Simulation summary

CBr3F (Pnma); r²SCAN + spin-orbit coupling; magnitude of the valence-band spin splitting: 0.00 meV; valence-band spin-splitting coefficient α: 0.00 eV Å; CB spin splitting: 0.00 meV; SOC-induced spin-splitting parameter α (conduction band): 0.00 eV Å
NaMgAsO4 (Pnma); r²SCAN + spin-orbit coupling; magnitude of the valence-band spin splitting: 0.00 meV; valence-band spin-splitting coefficient α: 0.00 eV Å; CB spin splitting: 0.00 meV; SOC-induced spin-splitting parameter α (conduction band): 0.00 eV Å
SrBi3CuS6 (Pmc21); r²SCAN + spin-orbit coupling; magnitude of the valence-band spin splitting: 33 meV; CB spin splitting: 170 meV
BiCu3Co4O12 (Im-3); r²SCAN + spin-orbit coupling; magnitude of the valence-band spin splitting: 0.00 meV; valence-band spin-splitting coefficient α: 0.00 eV Å; CB spin splitting: 0.00 meV; SOC-induced spin-splitting parameter α (conduction band): 0.00 eV Å